First-principles data

Li2Y2Ge2Mo9O24 (space group R-3m) / r2SCAN+rVV10 / computed energy band gap: 0.00 eV
ThGaSi (space group P6/mmm) / r2SCAN meta-GGA / compression modulus: 102 GPa